At the r²SCAN + spin-orbit coupling level, cubic Hf6CoCl15 in #229 shows a split-off energy Δ_so of 0.16 eV, a spin-orbit-induced spin splitting in the valence band of 0.00 meV, a spin-splitting coefficient α_VB of 0.00 eV Å, a conduction-band spin-orbit splitting Δ_SO of 0.022 eV and an energy separation of the spin-split conduction bands of 0.00 meV.
According to r²SCAN + spin-orbit coupling, orthorhombic MgCa4S5 in #71 has a split-off energy Δ_so of 0.089 eV, a spin-orbit-induced spin splitting in the valence band of 0.00 meV, a spin-splitting coefficient α_VB of 0.00 eV Å, an energy separation of the spin-split conduction bands of 0.00 meV and a conduction-band spin-splitting coefficient α of 0.00 eV Å.
According to r²SCAN + spin-orbit coupling, cubic Ba4KSb3O12 in #229 has a split-off energy Δ_so of 0.018 eV, a spin-orbit-induced spin splitting in the valence band of 0.00 meV, a spin-splitting coefficient α_VB of 0.00 eV Å, an energy separation of the spin-split conduction bands of 0.00 meV and a conduction-band spin-splitting coefficient α of 0.00 eV Å.
At the r²SCAN + spin-orbit coupling level, ZnBeSe2 in Pmn21 shows a split-off energy Δ_so of 0.39 eV, a spin-orbit-induced spin splitting in the valence band of 0.00 meV, a spin-splitting coefficient α_VB of 0.27 eV Å and an energy separation of the spin-split conduction bands of 0.00 meV.
At the r²SCAN + spin-orbit coupling level, zinc-blende GaN in #216 shows a split-off energy Δ_so of 0.010 eV, a spin-orbit-induced spin splitting in the valence band of 0.00 meV and an energy separation of the spin-split conduction bands of 0.00 meV.
According to r²SCAN + spin-orbit coupling, BeGeAsP in Cc has a split-off energy Δ_so of 0.19 eV, a spin-orbit-induced spin splitting in the valence band of 10 meV, a spin-splitting coefficient α_VB of 0.31 eV Å and an energy separation of the spin-split conduction bands of 6 meV.
According to r²SCAN + spin-orbit coupling, triclinic GaInZnTeSe3 in #1 has a split-off energy Δ_so of 0.51 eV, a spin-orbit-induced spin splitting in the valence band of 0.00 meV, a spin-splitting coefficient α_VB of 0.12 eV Å, an energy separation of the spin-split conduction bands of 2 meV and a conduction-band spin-splitting coefficient α of 0.25 eV Å.
At the r²SCAN + spin-orbit coupling level, Sr8Sb5Br in I-4 shows a split-off energy Δ_so of 0.48 eV, a spin-orbit-induced spin splitting in the valence band of 0.00 meV and an energy separation of the spin-split conduction bands of 0.00 meV.